Computed values

With PW6B95-D3(BJ)//ωB97X-D3(BJ), we obtain for the pre-reaction adduct of MoO2Br2 and Si(NH2)4 on the gas-phase pathway to MoO(NHSi(NH2)3)(OH)Br2 (singlet; second reactant: a molecular model of an amino group; surface modeled: silicon nitride) (remark: not checked against measurements) a H − H(separated reactants) at 298 K of -106.6 kJ mol⁻¹.
With PBE0-D3(BJ)//ωB97X-D3(BJ), we obtain for the reactant complex of the gas-phase reaction HfI4 + HOSiH2OSiH2OH → Hf(OSiH2OSiH2OH)I3 + HI (singlet; path: proton relay through the neighboring OH; second reactant: a molecular model of a pair of neighbouring silanols; surface modeled: silica) (remark: not checked against measurements) a H − H(separated reactants) at 298 K of -109.5 kJ mol⁻¹.
Calculations on an intermediate of the gas-phase ligand exchange Al(CH3CH(CH3)O)(CH3)2 + BH3 → AlH(CH3)2 + BH2OCH(CH3)2 (spin multiplicity 1, containing both the breaking and the forming bonds) with r2SCAN-D4//ωB97X-D3(BJ) (remark: not checked against measurements) yield a H − H(separated reactants) at 298 K of -162.0 kJ mol⁻¹.
Calculations on the reactant complex of the gas-phase ligand exchange NiCp2 + AlH3 → NiHCp + AlH2Cp (triplet state) with ωB97M-V//ωB97X-D3(BJ) (remark: not checked against measurements) yield a H − H(separated reactants) at 298 K of -18.1 kJ mol⁻¹.
With r2SCAN-D4//ωB97X-D3(BJ), we obtain for the reactant complex of the gas-phase oxidative addition Ru(tmm)(CO)2 + Si2H6 → Ru(SiH3)2(tmm)(CO)2 (singlet; tmm: trimethylenemethane) (remark: not checked against measurements) a H − H(separated reactants) at 298 K of -114.3 kJ mol⁻¹.
With PW6B95-D3(BJ)//ωB97X-D3(BJ), we obtain for the entrance-channel complex of the protolysis ScCl3(g) + HN(CH3)2(g) → Sc(N(CH3)2)Cl2(g) + HCl(g) (spin multiplicity 1) (remark: not checked against measurements) a H − H(separated reactants) at 298 K of -169.2 kJ mol⁻¹.
Calculations on the product complex of the gas-phase ligand exchange Rh(acac)(cod) + BH3 → RhH(cod) + BH2OC(CH3)(CHC(CH3)(O)) (singlet; acac: acetylacetonate, cod: 1,5-cyclooctadiene) with PW6B95-D3(BJ)//ωB97X-D3(BJ) (remark: not checked against measurements) yield a H − H(separated reactants) at 298 K of -111.2 kJ mol⁻¹.
With r2SCAN-D4//ωB97X-D3(BJ), we obtain for the post-reaction complex of the gas-phase protolysis Rh(CH2CHCH2)3 + HCOOH → Rh(CH2CHCH2)2(HCOO) + CH3CHCH2 (spin multiplicity 1) (remark: not checked against measurements) a H − H(separated reactants) at 298 K of -58.9 kJ mol⁻¹.
With PW6B95-D3(BJ)//ωB97X-D3(BJ), we obtain for the reactant complex of the gas-phase abstraction Ir(MeCp)(cod) + H → Ir(cyclo[CH2CH2CHCHCH2CHCHCH])(MeCp) + H2 (doublet; cod: 1,5-cyclooctadiene) (remark: not checked against measurements) a H − H(separated reactants) at 298 K of -0.6 kJ mol⁻¹.
Calculations on the reactant complex of the gas-phase abstraction Cu(iPr-amd) + H → Cu(CH3CH(CH2)NC(CH3)NCH(CH3)CH3) + H2 (doublet; iPr-amd: N,N'-diisopropylacetamidinate) with PW6B95-D3(BJ)//ωB97X-D3(BJ) (remark: not checked against measurements) yield a H − H(separated reactants) at 298 K of -186.7 kJ mol⁻¹.
Calculations on the reactant complex of the gas-phase oxidative addition Ru(CO)4 + CH3OH → RuH(CH3O)(CO)4 (singlet) with PW6B95-D3(BJ)//ωB97X-D3(BJ) (remark: not checked against measurements) yield a H − H(separated reactants) at 298 K of -25.5 kJ mol⁻¹.
Calculations on the product complex of the gas-phase ligand exchange Ir(acac)(CO)2 + SiH3N(CH3)2 → Ir(N(CH3)2)(CO)2 + SiH3OC(CH3)(CHC(CH3)(O)) (singlet; acac: acetylacetonate) with r2SCAN-D4//ωB97X-D3(BJ) (remark: not checked against measurements) yield a H − H(separated reactants) at 298 K of 65.2 kJ mol⁻¹.
Calculations on the reactant complex of the gas-phase oxygen transfer Ir(acac) + N2O → IrO(acac) + N2 (singlet; acac: acetylacetonate) with PBE0-D3(BJ)//ωB97X-D3(BJ) (remark: not checked against measurements; strong spin-orbit coupling is left out) yield a H − H(separated reactants) at 298 K of -153.6 kJ mol⁻¹.
Calculations on the entrance complex for the MoOF3 + CH3F abstraction channel of the gas-phase MoOF4 + CH3 reaction (doublet spin state) with PW6B95-D3(BJ)//ωB97X-D3(BJ) (remark: not checked against measurements) yield a H − H(separated reactants) at 298 K of -23.1 kJ mol⁻¹.
Calculations on the post-reaction complex of the gas-phase protolysis Ir(CH2CHCH2)(CO)3 + CH3OH → Ir(CH3O)(CO)3 + CH3CHCH2 (spin multiplicity 1) with PBE0-D3(BJ)//ωB97X-D3(BJ) (remark: not checked against measurements) yield a H − H(separated reactants) at 298 K of -8.7 kJ mol⁻¹.
Calculations on the product complex of the gas-phase protolysis MoCp(CO)2(NO) + CH3OH → Mo(CH3O)(CO)2(NO) + CpH (spin multiplicity 1) with PBE0-D3(BJ)//ωB97X-D3(BJ) (remark: not checked against measurements) yield a H − H(separated reactants) at 298 K of 73.7 kJ mol⁻¹.
Calculations on the post-reaction complex of the ligand exchange Rh(CH2CHCH2)3 + SiH2Cl2 → Rh(CH2CHCH2)2Cl + SiH2ClCH2CHCH2 in the gas phase (spin multiplicity 1) with PBE0-D3(BJ)//ωB97X-D3(BJ) (remark: not checked against measurements) yield a H − H(separated reactants) at 298 K of -21.2 kJ mol⁻¹.
Calculations on the post-reaction complex of the ligand exchange ZnCl2 + Al(CH3)3 → Zn(CH3)Cl + Al(CH3)2Cl in the gas phase (spin multiplicity 1) with PW6B95-D3(BJ)//ωB97X-D3(BJ) (remark: not checked against measurements) yield a H − H(separated reactants) at 298 K of -154.7 kJ mol⁻¹.
Calculations on the reactant complex of the gas-phase oxidative addition Ir(acac)(CO) + NH3 → IrH(acac)(NH2)(CO) (singlet; acac: acetylacetonate) with PBE0-D3(BJ)//ωB97X-D3(BJ) (remark: not checked against measurements) yield a H − H(separated reactants) at 298 K of -200.3 kJ mol⁻¹.
Calculations on the reactant complex of the gas-phase reaction Hf(N(CH3)2)4 + SiH3NHSiH3 → Hf(N(SiH3)2)(N(CH3)2)3 + HN(CH3)2 (singlet; second reactant: a molecular model of an imide bridge; surface modeled: silicon nitride) with ωB97M-V//ωB97X-D3(BJ) (remark: not checked against measurements) yield a H − H(separated reactants) at 298 K of -42.8 kJ mol⁻¹.
Calculations on the entrance-channel complex of the gas-phase Nb(CH3O)5 + H → Nb(CH3O)4(HCHO) + H2 abstraction (doublet spin state) with PBE0-D3(BJ)//ωB97X-D3(BJ) (remark: not checked against measurements) yield a H − H(separated reactants) at 298 K of -2.0 kJ mol⁻¹.
With r2SCAN-D4//ωB97X-D3(BJ), we obtain for the reactant complex of the gas-phase abstraction TiCpCl3 + SiH3 → TiCpCl2 + SiH3Cl (doublet spin state) (remark: not checked against measurements) a H − H(separated reactants) at 298 K of -4.4 kJ mol⁻¹.
Calculations on the reactant complex of the gas-phase ligand exchange Pt(CH3)2(cod) + BH3 → PtH(CH3)(cod) + BH2CH3 (singlet; cod: 1,5-cyclooctadiene) with ωB97M-V//ωB97X-D3(BJ) (remark: not checked against measurements) yield a H − H(separated reactants) at 298 K of -36.2 kJ mol⁻¹.
Calculations on the reactant complex of the gas-phase ligand exchange Ti(N(CH3)2)3Cp + AlH3 → TiH(N(CH3)2)2Cp + AlH2(N(CH3)2) (spin multiplicity 1) with PBE0-D3(BJ)//ωB97X-D3(BJ) (remark: not checked against measurements) yield a H − H(separated reactants) at 298 K of -123.9 kJ mol⁻¹.
Calculations on the reactant complex of the gas-phase reaction MoO2Br2 + Si(NH2)(OSiH3)3 → MoO2(NHSi(OSiH3)3)Br + HBr (singlet; second reactant: a molecular model of an amino group on oxide; surface modeled: silicon oxynitride) with PBE0-D3(BJ)//ωB97X-D3(BJ) (remark: not checked against measurements) yield a H − H(separated reactants) at 298 K of -76.9 kJ mol⁻¹.
Calculations on the product complex of the gas-phase reaction Hf(CH3O)(MeCp)2(CH3) + Si(NH2)4 → Hf(NHSi(NH2)3)(MeCp)2(CH3) + CH3OH (singlet; second reactant: a molecular model of an amino group; surface modeled: silicon nitride) with r2SCAN-D4//ωB97X-D3(BJ) (remark: not checked against measurements) yield a H − H(separated reactants) at 298 K of 26.4 kJ mol⁻¹.
Calculations on the gas-phase pre-insertion complex of SiH2Cl2 and SiH2 leading to SiH2ClSiH2Cl (spin multiplicity 1) with PW6B95-D3(BJ)//ωB97X-D3(BJ) (remark: not checked against measurements) yield a H − H(separated reactants) at 298 K of -93.6 kJ mol⁻¹.
With r2SCAN-D4//ωB97X-D3(BJ), we obtain for an intermediate of the gas-phase reaction HfCpCl3 + HOSiH2OSiH2OH → Hf(OSiH2OSiH2OH)Cl3 + CpH (singlet, whose only reacting bonds are the old Hf-C and the old H-O and the new Hf-O and the new H-C; path: direct proton transfer from the second OH; second reactant: a molecular model of a pair of neighbouring silanols; surface modeled: silica) (remark: not checked against measurements) a H − H(separated reactants) at 298 K of -78.4 kJ mol⁻¹.
With r2SCAN-D4//ωB97X-D3(BJ), we obtain for the reactant complex of the gas-phase ligand exchange WH2Cp2 + AlCl3 → WHCp2Cl + AlHCl2 (singlet) (remark: not checked against measurements) a H − H(separated reactants) at 298 K of -139.4 kJ mol⁻¹.
With r2SCAN-D4//ωB97X-D3(BJ), we obtain for the product complex of the gas-phase ligand exchange AlH(CH3)2 + Si2H6 → AlH2(CH3) + CH3SiH2SiH3 (singlet) (remark: not checked against measurements) a H − H(separated reactants) at 298 K of -25.1 kJ mol⁻¹.
Calculations on the reactant complex of the gas-phase reaction HfCpCl3 + B(OH)(OSiH3)2 → Hf(OB(OSiH3)2)Cl3 + CpH (singlet; second reactant: a molecular model of boron's hydroxyl; surface modeled: silica) with ωB97M-V//ωB97X-D3(BJ) (remark: not checked against measurements) yield a H − H(separated reactants) at 298 K of -40.7 kJ mol⁻¹.
Calculations on the reactant complex of the gas-phase reaction Hf(N(CH3)2)3Cp + C6H5OH → Hf(OC6H5)(N(CH3)2)2Cp + HN(CH3)2 (singlet; second reactant: a molecular model of a phenolic hydroxyl; surface modeled: an oxidised carbon mask, or a resist) with r2SCAN-D4//ωB97X-D3(BJ) (remark: not checked against measurements) yield a H − H(separated reactants) at 298 K of -40.6 kJ mol⁻¹.